- CsIrSe2 (P-3m1), on the lattice of CsIrS2: r²SCAN+D3(BJ)-ATM wavenumber of the lowest-lying optical phonon at the Brillouin zone centre (negative if imaginary) 71.25 cm⁻¹, mean high-frequency relative permittivity 9.439, n_∞ (orientational average) 3.072
- Ta2CrCu (Fm-3m, cubic): DFT-LDA wavenumber of the lowest-lying optical phonon at the Brillouin zone centre (negative if imaginary) 146.4 cm⁻¹
- corundum-type indium sulfide, -2% biaxial strain in the (11-20) plane: HSE06 hybrid DFT wavenumber of the lowest-lying optical phonon at the Brillouin zone centre (negative if imaginary) 64.28 cm⁻¹
- Lu2CoNi3 (R-3m): r2SCAN meta-GGA wavenumber of the lowest-lying optical phonon at the Brillouin zone centre (negative if imaginary) 105.5 cm⁻¹
- IrPTe (Pca21, orthorhombic): r2SCAN meta-GGA wavenumber of the lowest-lying optical phonon at the Brillouin zone centre (negative if imaginary) 114.1 cm⁻¹, mean phonon thermal conductivity κ_ph at a temperature of 300 K 31.36 W m-1 K-1, direction-averaged lattice contribution to the thermal conductivity at 300 K with every element isotopically pure 34.27 W m-1 K-1
- ZrTa2N (P4/nmm, tetragonal): PET-OMAD-S (machine-learned potential) wavenumber of the lowest-lying optical phonon at the Brillouin zone centre (negative if imaginary) 70.97 cm⁻¹
- KZnSb (P63/mmc, hexagonal): DFT (PBEsol) wavenumber of the lowest-lying optical phonon at the Brillouin zone centre (negative if imaginary) 37.78 cm⁻¹, mean phonon thermal conductivity κ_ph at a temperature of 300 K 2.836 W m-1 K-1, c-axis lattice thermal conductivity at 300 K 0.785 W m-1 K-1, direction-averaged lattice contribution to the thermal conductivity at 300 K with every element isotopically pure 2.889 W m-1 K-1
- TiAgZnIn (P4mm): PET-OMAD-S (machine-learned potential) wavenumber of the lowest-lying optical phonon at the Brillouin zone centre (negative if imaginary) 80.61 cm⁻¹
- molybdenum trioxide (P63, hexagonal), +1.2% biaxial strain in the (10-10) plane: DFT (PBEsol) wavenumber of the lowest-lying optical phonon at the Brillouin zone centre (negative if imaginary) 150.2 cm⁻¹, mean high-frequency relative permittivity 6.362, n_∞ (orientational average) 2.522 [experimental value: unstrained MoO3 (Pnma): electronic permittivity = 5.31, refractive index = 2.3]
- SrCu2Ge (R-3m, rhombohedral): N12 wavenumber of the lowest-lying optical phonon at the Brillouin zone centre (negative if imaginary) 67.44 cm⁻¹
- ordered Mg0.5Hg0.5Se0.25Te0.75 (P3m1, trigonal), on the lattice of Cd2Hg2SeTe3: r2SCAN meta-GGA wavenumber of the lowest-lying optical phonon at the Brillouin zone centre (negative if imaginary) 20.31 cm⁻¹
- ErSi2 (I41/amd): PET-OMat-S (machine-learned potential) (remark: doubtful: it relaxed to a cell whose proportions differ from the given one's by over 8%) wavenumber of the lowest-lying optical phonon at the Brillouin zone centre (negative if imaginary) 73.96 cm⁻¹
- GaBAs2 (P-4m2, tetragonal), at 6 GPa: r2SCAN meta-GGA wavenumber of the lowest-lying optical phonon at the Brillouin zone centre (negative if imaginary) 115.3 cm⁻¹, mean phonon thermal conductivity κ_ph at a temperature of 300 K 70.19 W m-1 K-1, κ_L perpendicular to c at 300 K 75.12 W m-1 K-1, direction-averaged lattice contribution to the thermal conductivity at 300 K with every element isotopically pure 74.14 W m-1 K-1
- CrCdAlF6 (P312, trigonal), on the lattice of CrCdInF6: r2SCAN meta-GGA wavenumber of the lowest-lying optical phonon at the Brillouin zone centre (negative if imaginary) -95.22 cm⁻¹
- V3W5 (Im-3m), -0.75% biaxial strain in the (110) plane: DFT (PBEsol) wavenumber of the lowest-lying optical phonon at the Brillouin zone centre (negative if imaginary) 151.1 cm⁻¹
- Cu3AsTe2Se2 (C2), +3% uniaxial strain along [001], other dimensions held: SevenNet-l3i5 (machine-learned potential) wavenumber of the lowest-lying optical phonon at the Brillouin zone centre (negative if imaginary) 48.15 cm⁻¹